Ru(0001) precovered with one monolayer of H in threefold fcc hollows, reaction MoOCl4 → MoOCl3* + Cl*, at a gas pressure of 10 Pa, in a 1.01 nm² simulation cell | transition-state theory on r²SCAN+rVV10 (remark: this method missed its lab check on sticking probabilities; another reaction may be faster; the saddle may be that of another motion) | log10 of the backward rate constant (s⁻¹) at 250 °C: 11.0
amorphous HfO₂ with adsorbed O-Ru(C₆H₆)(chd·H)* (OH density 6.7 per nm²) from the addition of Ru(C₆H₆)(chd) to O-H* with no gas-phase byproduct, H2 adsorbed, at a gas pressure of 10 Pa, in a 1.19 nm² simulation cell | transition-state theory on HSE06-D3(BJ)//r²SCAN+rVV10 (remark: not checked against measurements; one patch of a glass that a learned potential made) | log10 θeq of the intact molecule at 250 °C, neglecting reactions: -7.0